Simulation summary

otherwise hydrogen-covered silicon (111) surface, reaction SiH2Cl2(g) → SiH2Cl* + Cl* (dissociative adsorption) at two neighbouring top atoms (bare Si and bare Si), periodic surface cell, 1.15 nm² | rev-vdW-DF2//r2SCAN+rVV10 (remark: not checked against measurements) | adsorption energy before reaction (negative if bound): -0.35 eV | reaction energy (from the separated reactants to the product): -2.58 eV
CaSi (calcium monosilicide) in Cmcm, orthorhombic, stoichiometric composition | r2SCAN + transition-state theory with r2SCAN vibrations (remark: this method missed its lab check on diffusion in compounds; a lower path may exist; uses lower magnetic states in which it wasn't relaxed) | Arrhenius activation energy at 300 °C of the net-transport (not tracer) diffusivity of whole formula units (along b): 3.32 eV | log10 of the net-transport (not tracer) diffusivity of whole formula units in cm²/s at 100 °C (along b): -43.6 | log10 of the net-transport (not tracer) diffusivity of whole formula units in cm²/s at 300 °C (along b): -27.9 | log10 of the net-transport (not tracer) diffusivity of whole formula units in cm²/s at 400 °C (along b): -23.5 | prefactor of the net-transport (not tracer) diffusivity of whole formula units (along b): 20 cm²/s | activation volume of the net-transport (not tracer) diffusivity of whole formula units (along b): -0.04 atomic volumes
gaseous FeCp(CO)2, name: dicarbonyl(cyclopentadienyl)iron | binary-encounter-Bethe (BEB) theory on Hartree-Fock orbitals with an ωB97M-V threshold (remark: not checked against measurements; Hartree-Fock's electronic state may differ from DFT's) | total electron-impact ionization cross section at 50 eV: 15.6 Å² | total electron-impact ionization cross section at 70 eV: 17.3 Å² | total electron-impact ionization cross section at 100 eV: 17.6 Å² | total electron-impact ionization cross section at 200 eV: 15.0 Å² | total electron-impact ionization cross section at 500 eV: 9.34 Å² | total electron-impact ionization cross section at 1000 eV: 5.82 Å²
Pd–H bond cleavage on electron attachment to gas-phase PdH giving H⁻ and neutral Pd | PBE0-D3(BJ)//ωB97X-D3(BJ) (remark: not checked against measurements) | thermochemical threshold energy at 0 K: 1.72 eV
vacuum-separated ZrO<sub>2</sub> (201) slab containing 8 cation planes and constructed from the antipolar orthorhombic structure (space group Pbca), H<sub>2</sub>O adsorbed on both surfaces at 3 per 75 Å² each, indexed to lattice parameters 10.1, 5.3 and 5.1 Å | LDA on r2SCAN+rVV10 geometries (remark: not checked against measurements; sensitive to the arrangement of H) | magnitude of the difference between its faces' vacuum levels: 0.00 eV
amorphous Al<sub>2</sub>O<sub>3</sub> with 7.2×10¹⁴ OH/cm², reaction O-H* + Ru(EtCp)2 → O-Ru(EtCp)* + EtCpH (Ru(EtCp)2 = bis(ethylcyclopentadienyl)ruthenium) at a full inhibitor layer of aniline (bound by aniline + OH* → C6H6N* + H2O; 4.5 per nm²), less one molecule per cell,, supercell area 1.11 nm², p<sub>gas</sub> = 10 Pa | transition-state theory on r2SCAN+rVV10 (remark: not checked against measurements; a surface atom is drawn up, over an unknown barrier; crowded by its periodic images; from a constrained structure, not a true saddle; one patch of a glass that a learned potential made; the final products' energy is unknown; the slab has a lower form; with estimated vibrations) | log10 of the net rate per site in s⁻¹, ignoring competing reactions (150 °C): -51.0 | log10 of the net rate per site in s⁻¹, ignoring competing reactions (250 °C): -41.7 | log10 of the net rate per site in s⁻¹, ignoring competing reactions (350 °C): -35.4
an O vacancy near the interface of amorphous Al2O3 on amorphous InGaZnO4, 1.2 Å into the amorphous Al2O3 from interface 1, total charge +1, reaction: H in the O vacancy → the vacancy + H on a nearby anion | hybrid DFT (HSE06) (remark: one path at one site in one model; the reactants have a lower arrangement; the products have a lower arrangement; not checked against measurements) | reaction energy (final less initial state): 0.93 eV
fluorinated (-111) surface of monoclinic HfO<sub>2</sub> with 18.3 fluorine atoms per square nanometer, one impact of a neutral 35 eV Ar atom, incident along the normal, aimed at a point 0.1 Å from the highest Hf atom, on a line that passes 0.54 Å from F 1.8 Å above the top and 0.10 Å from Hf at the top, slab at 0 K | r2SCAN molecular dynamics (remark: one trajectory, not a mean) | greatest depth of the Ar (below the host's highest atom, negative above it): -1.66 Å | closest approach of the projectile to any F atom: 1.48 Å | closest approach of the projectile to any Hf atom: 2.05 Å | closest approach of the projectile to any O atom: 2.07 Å | greatest recoil energy of any of the slab's O atoms: 1.40 eV | greatest recoil energy of any of the slab's Hf atoms: 2.54 eV
the gas-phase dissociative ionization e⁻ + Ru(OMe) → Ru⁺ + OCH3 + 2 e⁻ | PBE0-D3(BJ)//ωB97X-D3(BJ) (remark: not checked against measurements; an atom's spin-orbit lowering may be too small) | thermochemical threshold energy at 0 K: 9.94 eV
Ir(111), with a quarter layer of O in fcc hollows (2×2), F atom (bonded to Mo; one of 4 alike) of intact adsorbed MoF6, coverage 0.98 per nm² | r2SCAN+rVV10 (remark: partly dissociated, with a bond stretched by over 18%; a bond of the surface opens) | bond length F-Mo: 1.85 Å | height above the adsorbate-free surface's top heavy atom: 2.6 Å
reaction NiHI(g) + e⁻ → NiH(g) + I⁻(g) | r2SCAN-D4//ωB97X-D3(BJ) (remark: not checked against measurements; an electronic state is unsure) | thermochemical threshold energy at 0 K: -0.42 eV
the gas-phase reaction Fe(iPr-amd)2 + NH3 → Fe(NH2)(iPr-amd) + HiPr-amd, iPr-amd: N,N'-diisopropylacetamidinato | ωB97M-V//PBE0-D3(BJ) (remark: not checked against measurements) | reaction enthalpy at 298 K: 87.5 kJ/mol | Gibbs energy of reaction at 298 K and 1 bar: 66 kJ/mol | Gibbs energy of reaction at 500 K and 1 bar: 49 kJ/mol | Gibbs energy of reaction at 700 K and 1 bar: 32 kJ/mol
nitrogen-doped 4H-SiC (P6_3mc) with [N_Si] = 7.6×10²⁰ cm⁻³ (1.56% of that sublattice), periodically repeated neutral dopants, k site coordinated by 4 C, r2SCAN lattice constants of the pristine host, site symmetry m, no SOC | DFT (r2SCAN) (remark: not checked against measurements; another form is close in energy, and other methods may prefer it) | shift on doping of the lowest level into which the valence band edge splits (minority spin): -0.227 eV | spectral weight of the lowest level into which the valence band edge splits (minority spin): 19 % | shift on doping of the second-lowest level into which the valence band edge splits (minority spin): 0.004 eV | spectral weight of the second-lowest level into which the valence band edge splits (minority spin): 49 % | shift on doping of the third-lowest level into which the valence band edge splits (minority spin): 0.475 eV | spectral weight of the third-lowest level into which the valence band edge splits (minority spin): 22 %
La_Hf–V_O pair at the 180° domain wall lying in the (010) plane of the polar o-phase (Pca2₁) of HfO<sub>2</sub>, Pbca-like DW, reversed tetragonal mode, in-register polar layers, q = +1, pair at nonpolar parent positions (0, 0, 0) and (0.25, -0.25, 0.25), O site (CN = 3), A<sub>DW</sub> = 53 Å² per pair, DW motion via the through-cation-plane O path | LDA on r2SCAN+rVV10 geometries (remark: not checked against measurements) | barrier for the same area of wall without the defect: 0.840 eV
a-SiO<sub>2</sub> surface at a coverage of 4.1 OH/nm², band of the rock of CH3 bonded to N (mixed with the antisymmetric N-C stretch of CH3 bonded to N; the 4th highest in wavenumber of 6 such; one mode per cell) at the reacting site after the step O-H* + SiMe2(NMe2)2 → O-SiMe(NMe2)2* + CH4, supercell cross-section 1.5 nm² | rev-vdW-DF2 (remark: not checked against measurements; one small patch, and a learned potential made the glass; the product may have lower forms) | infrared intensity (per cell, field normal to the surface): 0.7 km/mol
a parallel bilayer of MoSe2 sliding from AbA BcB to AbA CaC stacking, at +4% biaxial strain, sites lettered from the bottom, anions in capitals | r2SCAN+rVV10 (remark: not checked against measurements) | energy of a shear domain wall (Frenkel-Kontorova model): 0.818 eV/nm | energy of a tensile domain wall (Frenkel-Kontorova model): 1.330 eV/nm | width of a tensile domain wall (Frenkel-Kontorova model): 5.61 nm
Mo(110)/PtAl(001) (bcc/B20) heterostructure, lower crystal first, 20:6 ratio of surface cells, max. strain 1%, 6° between close-packed directions of adjacent crystals | PBEsol + Landauer transport (remark: the same calculation in r2SCAN missed its lab check on sharp joins of pure metals; an idealized interface) | specific resistance: 6.40 fΩ m² | mean electron reflection probability (incident from the lower Mo): 90.9 % | mean electron reflection probability (incident from the upper PtAl): 47.9 % | Landauer conductance per area: 0.1084 ×10¹⁵ S/m²
self-trapped holes (a peroxide at charge +2) in amorphous In2O3 | HSE06 (relaxed in HSE06) (remark: a learned potential made the glass; not checked against measurements, and a related check on crystals missed) | standard deviation over sites at the top of the valence band of the transition level (+2/0): 0.06 eV | standard deviation over sites at the top of the valence band of the transition level (+2/+1): 0.16 eV | standard deviation over sites at the top of the valence band of the transition level (+1/0): 0.14 eV | standard deviation over sites at the top of the valence band of the transition level above valence band (+2/0): 0.10 eV | standard deviation over sites at the top of the valence band of the transition level above valence band (+2/+1): 0.23 eV | standard deviation over sites at the top of the valence band of the transition level above valence band (+1/0): 0.10 eV
Be-alloyed rock-salt MgO containing 12 Be in place of Mg per 16 formula units, most favorable arrangement found, I4132 symmetry, no external stress | HSE06 on r2SCAN+rVV10 geometries (remark: not checked against measurements; the rock-salt cell is probably only metastable; the structure is a saddle, not a minimum) | calculated band gap: 8.59 eV
Be/O co-substituted wurtzite Al<sub>0.67</sub>Sc<sub>0.33</sub>N (2.08% of cation sites Be, 2.08% of anion sites O), fully relaxed, single Al<sub>31</sub>Sc<sub>16</sub>BeN<sub>47</sub>O SQS | DFT (r2SCAN) | longitudinal sound speed along c at open circuit: 8.82 km/s
(100)-oriented t-HfO<sub>2</sub> (P42/nmc) between two molybdenum (110) electrodes shorted together, 8 cation planes thick, clamped to the polar phase's lattice, pseudocubic indices, fourfold axis in the plane along the polar phase's long axis, bcc Mo strained to fit the film, abrupt single-domain model | RPBE on r2SCAN+rVV10 geometries (remark: not checked against measurements) | energy relative to the same capacitor with a polar film: 86 meV per formula unit | part of the energy relative to the polar capacitor that comes from the two interfaces and the field: 0.01 J/m²
wurtzite AlN with Zn on 16.7% of the cation sites and Ti on 16.7% of the cation sites, stress-free, one quasi-random Al32Zn8Ti8N48 cell | r2SCAN+rVV10 | density: 3.876 g/cm³ | effective polar phonon frequency (perpendicular to c): 612 cm-1 | effective polar phonon frequency (along c): 538 cm-1
an isolated pair of neutral F and Rb atoms, lowest electronic state found | scalar-relativistic r2SCAN | highest occupied orbital energy (1.6 Å apart): -4.77 eV | highest occupied orbital energy (1.8 Å apart): -5.33 eV
amorphous Si<sub>3</sub>N<sub>4</sub> with 4.3 NH<sub>2</sub> and 4.3 NH per 100 Å² of surface, tricarbonyl(trimethylenemethane)ruthenium adsorbed on a full inhibitor layer of acetylacetone (enol) (bound by Hacac + NH2* → C5H7O2* + NH3; 3.4 per nm²), less one molecule per cell,, supercell area 1.16 nm², p<sub>gas</sub> = 10 Pa | transition-state theory on rev-vdW-DF2//r2SCAN+rVV10 (remark: not checked against measurements; one patch of a glass that a learned potential made; the slab has a lower form; with estimated vibrations) | log10 of the equilibrium fractional coverage by the intact molecule, ignoring reactions (250 °C): -8.9
Mo (110), bare, MoOCl4 adsorbed on a full inhibitor layer of pyridine (bound by pyridine → C5H4N* + ½ H2; 4.6 per nm²), simulation cell cross-section 1.54 nm² | r2SCAN+rVV10 (remark: the adsorbed precursor is ionized, so this holds only at about one per cell) | shortest distance from the molecule's Mo to an inhibitor's H: 3.03 Å | height of the precursor's Mo above the undisturbed layer's top heavy atom: 1.8 Å | net Bader charge of the adsorbed molecule: -0.91 e
a-InGaZnO<sub>4</sub>, pristine structure from quench run 3 | r2SCAN ΔSCF (remark: such values missed their lab check; a learned potential made the glass) | change in the mean binding-energy difference O 1s less In 3d (relative to crystalline In2O3): 0.13 eV | change in the mean binding-energy difference O 1s less Ga 2p (relative to crystalline β-Ga2O3): -0.26 eV | change in the mean binding-energy difference O 1s less Zn 2p (relative to crystalline ZnO): -0.33 eV
gaseous Ru(acac)2(CO), name: bis(acetylacetonato)(carbonyl)ruthenium | binary-encounter-Bethe (BEB) theory on Hartree-Fock orbitals with an ωB97M-V threshold (remark: not checked against measurements; Hartree-Fock's electronic state may differ from DFT's) | total electron-impact ionization cross section at 50 eV: 31.6 Å² | total electron-impact ionization cross section at 70 eV: 34.6 Å² | total electron-impact ionization cross section at 100 eV: 34.7 Å² | total electron-impact ionization cross section at 200 eV: 28.8 Å² | total electron-impact ionization cross section at 500 eV: 17.5 Å² | total electron-impact ionization cross section at 1000 eV: 10.8 Å²
α-AlF3(01-12) at its sixfold site, ligand transfer F* + GeCl4 → Cl* + GeFCl3, which hands Cl to a top Al atom (originally bonded to 6 F), 1.92 nm² cell | r2SCAN+rVV10 | zero-point correction to the adsorption energy before reaction: 0.03 eV | zero-point correction to the reaction energy (from the separated reactants to the separated products): -0.01 eV
a 5-layer stack of WSe2 in AbA BaB AbA BaB AbA stacking, sites lettered from the bottom, anions in capitals | rev-vdW-DF2 with spin-orbit coupling (remark: not checked against measurements) | valence band maximum relative to the vacuum above (at Γ): -5.039 eV | share of the valence band maximum on layer 1 from the bottom: 5 % | share of the valence band maximum on layer 2 from the bottom: 26 % | share of the valence band maximum on layer 3 from the bottom: 38 % | share of the valence band maximum on layer 4 from the bottom: 26 % | share of the valence band maximum on layer 5 from the bottom: 5 %
CH<sub>3</sub>NH* → CH<sub>3</sub>* + NH* on the Sc/Si-terminated ScSi(010) surface (lattice parameters c < a < b) | optB88-vdW//rev-vdW-DF2 (remark: the same calculation in rev-vdW-DF2 missed its lab check) | activation barrier from the adsorbed reactant: 1.82 eV
gas-phase dissociative ionization e⁻ + NiCl2(NCMe) → NiCl(NCMe) + Cl⁺ + 2 e⁻, NCMe: acetonitrile | B2GP-PLYP-D3(BJ)//ωB97X-D3(BJ) (remark: not checked against measurements; the double hybrid and the other functionals disagree) | thermochemical threshold energy at 0 K: 15.28 eV
aluminum (110) surface, bare before adsorption, with 17.8 × 10¹⁴ Cl atoms/cm² adsorbed, 0.90 nm^2 surface supercell | r2SCAN+rVV10 (remark: a rebuilt layer, which a real surface needn't reach) | number of broken back bonds in the cell: 26